Computed values

Crystal & Space group & Case & Functional & Remark & Defect formation energy [eV] \\
\hline
intermetallic PdAu$_3$ & Pmm2 & neutral palladium-on-gold antisite defect (site 2 of 3), 32-site supercell, μ_Au at the Au-rich limit & hybrid DFT (HSE06) & doubtful: it includes the strain energy of another functional's geometry & 0.20 \\
Pd$_5$Si (palladium silicide) & Cmcm & neutral oxygen interstitial, 36-site supercell, μ_Pd at the Pd-rich limit & DFT-PBEsol & - & 0.88 \\
ordered In$_{0.25}$Al$_{0.75}$As$_{0.5}$Sb$_{0.5}$ & P$\bar{4}$m2 & neutral vacant aluminum site (next to 2 As and 2 Sb), 32-atom supercell, referenced to the pure elements & DFT (LDA) & doubtful: it includes the strain energy of another functional's geometry & 3.24 \\
intermetallic RuRh$_3$Al$_4$ & Pmmm & neutral oxygen interstitial, 32-atom supercell, referenced to the pure elements & hybrid DFT (HSE06) & doubtful: it includes the strain energy of another functional's geometry & 1.29 \\
intermetallic Ca$_2$Zn$_3$Ga$_4$Al & P$\bar{4}$m2 & neutral vacant zinc site (8-fold site), 30-atom supercell, referenced to the pure elements & SevenNet-0 (machine-learned potential) & - & 0.62 \\
ZnCrAlS$_4$ (zinc chromium aluminum sulfide) & Imma & neutral vacant sulfur site (next to 1 Al, 2 Cr and 1 Zn), 28-atom supercell, referenced to the pure elements & hybrid DFT (HSE06) & doubtful: it includes the strain energy of another functional's geometry & 3.77 \\
intermetallic Au$_{12}$In$_3$Bi & Amm2 & neutral vacant gold site (site 4 of 7), 32-atom supercell, referenced to the pure elements & hybrid DFT (HSE06) & doubtful: it includes the strain energy of another functional's geometry & 0.39 \\
Ta$_5$Sb$_4$ (tantalum antimonide) & I4/m & neutral vacant tantalum site (12-fold site), 27-site supercell, μ_Sb at the Sb-rich limit & hybrid DFT (HSE06) & doubtful: it includes the strain energy of another functional's geometry & 3.24 \\
intermetallic Y$_2$TaPd$_9$ & P4/mmm & neutral vacant palladium site (site 4 of 4), 24-atom supercell, referenced to the pure elements & r2SCAN+rVV10+SOC & doubtful: it includes the strain energy of another functional's geometry & 2.40 \\
intermetallic Pd$_3$Ag$_2$Al & C2/m & neutral vacant silver site (site 3 of 3), 36-atom supercell, referenced to the pure elements & TM & doubtful: it includes the strain energy of another functional's geometry & 1.80 \\
Cd$_2$SnBr$_6$ (cadmium tin bromide) & C2/m & neutral tin-on-cadmium antisite defect, 36-atom supercell, referenced to the pure elements & DFT (LDA) & doubtful: it includes the strain energy of another functional's geometry & 0.21 \\
WMo$_2$VTe$_8$ (tungsten molybdenum vanadium telluride) & P1 & neutral tellurium-on-molybdenum antisite defect (site 1 of 2), 24-atom supercell, referenced to the pure elements & DFT-PBEsol & doubtful: it includes the strain energy of another functional's geometry & 3.17 \\
ScInCrF$_6$ (scandium indium chromium fluoride) & C2 & neutral vacant fluorine site (site 3 of 3), 27-atom supercell, referenced to the pure elements & DFT (LDA) & doubtful: it includes the strain energy of another functional's geometry & 5.96 \\
intermetallic PtAg$_5$ & P4/mmm & neutral vacant silver site (site 3 of 3), 24-site supercell, μ_Pt at the Pt-rich limit & DFT-PBEsol & - & 1.28 \\
TiSiO4 & F-43m & neutral O vacancy, 24-atom cell, from the pure elements & DFT (LDA) & doubtful: it includes the strain energy of another functional's geometry & 6.15 \\
Sr$_2$CaWN$_4$ (strontium calcium tungsten nitride) & Pmn2$_1$ & neutral vacant nitrogen site (site 1 of 3), 32-atom supercell, referenced to the pure elements & DFT (r2SCAN) & - & 3.29 \\
intermetallic Ag$_9$Al$_2$Sn & P4/mmm & neutral carbon interstitial, 24-atom supercell, referenced to the pure elements & hybrid DFT (HSE06) & doubtful: it includes the strain energy of another functional's geometry & 3.15 \\
ordered RhZn$_2$Ge$_{0.5}$Si$_{0.5}$ & P$\bar{6}$m2 & neutral native germanium interstitial, 32-atom supercell, referenced to the pure elements & DFT (r2SCAN) & - & 2.16 \\
TiTaSb & I4/mmm & neutral Ta-on-Ti antisite, 30-atom cell, from the pure elements & PET-MAD-S 1.6 (machine-learned potential) & - & 1.27 \\
intermetallic ScFeIrRh & F$\bar{4}$3m & neutral iridium-on-scandium antisite defect, 32-atom supercell, referenced to the pure elements & N12 & doubtful: it includes the strain energy of another functional's geometry & 2.58 \\
TaHfSe$_3$Te & P3m1 & neutral vacant selenium site (site 1 of 3), 24-atom supercell, referenced to the pure elements & PET-MAD-S 1.6 (machine-learned potential) & doubtful: it includes the strain energy of another functional's geometry & 3.94 \\
CaTi2Ir3 & P4/mmm & neutral Ca vacancy, 54-atom cell, from the pure elements & hybrid DFT (HSE06) & doubtful: it includes the strain energy of another functional's geometry & 2.18 \\
intermetallic Ta$_4$W$_3$Mo$_4$ & C2/m & neutral vacant tungsten site (next to 3 Mo, 3 Ta and 2 W), 44-atom supercell, referenced to the pure elements & SG4 & doubtful: it includes the strain energy of another functional's geometry & 4.37 \\
copper monoxide & P4$_2$/mmc & neutral vacant copper site, +1.5% biaxial (001) strain, 32-atom supercell, Cu-rich conditions & revTPSS & doubtful: it includes the strain energy of another functional's geometry & 1.30 \\
AlGa$_6$P$_5$As$_2$ & Cm & neutral vacant arsenic site (site 1 of 2), 42-atom supercell, referenced to the pure elements & PET-OMat-S (machine-learned potential) & - & 2.89 \\
Cr$_2$Ti$_2$C$_3$N & R$\bar{3}$m & neutral titanium-on-chromium antisite defect, 32-atom supercell, referenced to the pure elements & DFT-PBEsol & doubtful: the cells may be in different spin or electronic states, so their differences needn't come from the stated change & -1.89 \\
KNa2Au3As2 & R-3m & neutral K vacancy, 32-atom cell, from the pure elements & r2SCAN+rVV10 & - & 2.16 \\
Li3VOF5 & P1 & neutral F vacancy (site 3 of 5), 30-atom cell, from the pure elements & DFT (r2SCAN) & - & 5.35 \\
V2CS & R-3m & neutral S vacancy, 28-atom cell, from the pure elements & hybrid DFT (HSE06) & doubtful: it includes the strain energy of another functional's geometry & 2.03 \\
MgRh$_2$NiN (magnesium rhodium nickel nitride) & P4/mmm & neutral vacant magnesium site, 30-atom supercell, referenced to the pure elements & DFT (r2SCAN) & - & 2.54 \\
K$_2$PbCr$_2$O$_8$ (potassium lead chromium oxide) & R$\bar{3}$m & neutral native lead interstitial, 26-atom supercell, referenced to the pure elements & DFT-PBEsol & - & 4.69 \\
Au3Ag & Cmmm & neutral Ag interstitial, 32-atom cell, Au-rich & SCAN+rVV10 & doubtful: it includes the strain energy of another functional's geometry & 2.92 \\